Relaxed structures from a DFT study of the aqueous cleavage of the Ge-Si bond of Ge(SiH3)(OH)F-SiH3 (a cluster model of SiGe) by F⁻; 3 further explicit waters

They can include metastable forms and fragments. Learned potentials proposed many of the starting structures.

The reactants' complex (2 F, 1 Ge, 13 H, 4 O and 2 Si atoms, charge -1, singlet), relaxed in B3LYP-D4 in a continuum of water:
22
pbc="F F F"
O -1.167 -0.554 0.702
Ge -0.804 -0.213 -1.024
F -1.812 1.286 -1.351
Si -1.873 -1.946 -2.302
Si 1.459 0.549 -1.355
F -0.219 1.243 2.242
O -0.963 3.191 0.639
O 2.096 0.164 2.597
O 0.993 -2.227 1.617
H -0.802 0.155 1.322
H -1.749 -1.622 -3.744
H -1.196 -3.232 -2.006
H -3.3 -2.007 -1.904
H 1.787 1.578 -0.342
H 2.364 -0.618 -1.221
H 1.561 1.116 -2.722
H -1.326 2.69 -0.112
H -0.661 2.484 1.267
H 2.722 0.591 1.994
H 1.228 0.643 2.457
H 1.491 -1.453 1.965
H 0.17 -1.817 1.282

The products' complex (2 F, 1 Ge, 13 H, 4 O and 2 Si atoms, charge -1, singlet), relaxed in B3LYP-D4 in a continuum of water:
22
pbc="F F F"
O -1.039 1.206 0.739
Ge 0.748 1.336 0.37
F 1.052 0.917 2.254
Si 2.083 -0.551 -0.23
Si -1.336 -0.448 -2.853
F 0.334 1.879 -1.393
O 0.032 -1.4 3.253
O -1.861 -1.386 1.149
O 1.421 2.993 0.679
H -1.538 1.526 -0.03
H 1.378 -1.783 0.198
H 2.327 -0.594 -1.691
H 3.378 -0.452 0.489
H -2.137 -1.488 -3.551
H -2.253 0.602 -2.35
H -0.624 -1.085 -1.721
H -0.364 0.128 -3.812
H -0.663 -1.538 2.573
H -1.591 -0.453 0.962
H -1.513 -1.893 0.4
H 1.711 3.045 1.603
H 0.453 -0.562 2.961

An intermediate (2 F, 1 Ge, 13 H, 4 O and 2 Si atoms, charge -1, singlet), relaxed in B3LYP-D4 in a continuum of water:
22
pbc="F F F"
O 0.366 -1.498 -0.129
Ge 0.976 0.218 0.184
F 0.424 -0.095 2.097
Si -0.569 2.053 0.072
Si 3.262 0.305 0.89
F 1.342 0.297 -1.732
O -2.224 -1.369 -0.868
O -2.214 -0.829 2.053
O -1.044 0.106 -3.062
H 0.281 -1.942 0.73
H -0.478 2.834 1.332
H -0.234 2.946 -1.067
H -1.962 1.568 -0.089
H 3.606 -0.978 1.557
H 3.431 1.412 1.867
H 4.188 0.523 -0.25
H -1.266 -1.508 -0.643
H -2.558 -2.244 -1.113
H -1.267 -0.575 2.121
H -2.344 -1.009 1.102
H -1.565 -0.388 -2.397
H -0.152 0.17 -2.658

An intermediate (2 F, 1 Ge, 13 H, 4 O and 2 Si atoms, charge -1, singlet), relaxed in B3LYP-D4 in a continuum of water:
22
pbc="F F F"
O -0.524 -1.371 0.475
Ge 0.359 -1.454 -1.071
F 2.098 -1.426 -0.679
Si -0.287 -0.479 -3.152
Si -2.462 1.329 0.846
F 0.295 -3.25 -1.273
O 2.373 1.177 1.486
O 1.224 -1.052 2.609
O 0.666 1.064 -0.676
H -1.055 -0.513 0.562
H -0.75 -1.566 -4.045
H 0.914 0.189 -3.697
H -1.374 0.475 -2.852
H -2.466 2.829 0.574
H -2.901 1.39 2.303
H -3.82 1.014 0.232
H 3.292 0.957 1.271
H 2.022 0.381 1.957
H 0.558 -1.216 1.9
H 0.705 -0.859 3.404
H -0.198 1.249 -0.233
H 1.328 1.133 0.058

An intermediate (2 F, 1 Ge, 13 H, 4 O and 2 Si atoms, charge -1, singlet), relaxed in B3LYP-D4 in a continuum of water:
22
pbc="F F F"
O -0.441 -1.39 0.443
Ge 1.149 -1.395 -0.365
F 2.353 -0.805 0.812
Si 1.583 -0.966 -2.674
Si -2.717 0.743 -0.78
F 1.528 -3.14 -0.071
O 1.004 1.896 2.081
O -0.336 -0.32 3.003
O 0.734 1.1 -0.537
H -1.068 -0.701 0.052
H 1.882 -2.257 -3.335
H 2.744 -0.052 -2.726
H 0.358 -0.347 -3.221
H -2.909 1.489 -2.096
H -3.44 1.734 0.123
H -3.861 -0.249 -0.948
H 0.524 1.137 2.498
H 0.472 2.678 2.294
H -0.375 -0.788 2.136
H 0.203 -0.889 3.572
H -0.25 1.085 -0.644
H 0.864 1.439 0.385
